- tetragonal MoFe$_{3}$Si$_{2}$ (No. 123): SCAN density of states within about 0.2 eV of the Fermi level 0.404 states/eV per atom
- Ca2CuO3 (Immm): DFT (r2SCAN) formation energy -2.40 eV/atom